CuFeBi (P4/nmm), +1.6% uniaxial deformation along [001], cell otherwise fixed | vdW-DF-C09 | electronic density of states near the Fermi level (within about 0.2 eV) 0.394 states/eV per atom | spin polarization around the Fermi energy -8.49 % | largest atomic spin magnetic moment 2.463 μB
CrRu3 (Pmmn) | LDA (VWN) | electronic density of states near the Fermi level (within about 0.2 eV) 0.987 states/eV per atom
AlSiSb (P-3m1) | LDA | electronic density of states near the Fermi level (within about 0.2 eV) 0.046 states/eV per atom
α-Ti, +4.5% [0001]/[11-20] shear strain | HSE (remark: doubtful: the average over energy may be far from the value at the Fermi level itself, and can even change the other way) | electronic density of states near the Fermi level (within about 0.2 eV) 0.544 states/eV per atom
Ru4Ni5 (I4/m) | GGA-PBEsol | electronic density of states near the Fermi level (within about 0.2 eV) 1.595 states/eV per atom | spin polarization around the Fermi energy -19.88 % | largest atomic spin magnetic moment 0.468 μB
Cu2Sb-type MnAlGe | r²SCAN | electronic density of states near the Fermi level (within about 0.2 eV) 0.342 states/eV per atom | spin polarization around the Fermi energy 36.32 % | largest atomic spin magnetic moment 2.281 μB [experiment: ordered moment 1.7 μB (Cu2Sb type, for Mn, M(I) site)]
MgCo4Ga3 (P4/mmm) | rVV10 | electronic density of states near the Fermi level (within about 0.2 eV) 0.351 states/eV per atom | Hill shear modulus 86.45 GPa | Young's modulus (Voigt–Reuss–Hill average) 218.0 GPa | elastic modulus C11 281.7 GPa | elastic modulus C12 67.15 GPa | elastic modulus C13 109.4 GPa
GeSi8C (R3m), in the SnSi8C lattice | LDA (remark: doubtful) | electronic density of states near the Fermi level (within about 0.2 eV) 0.059 states/eV per atom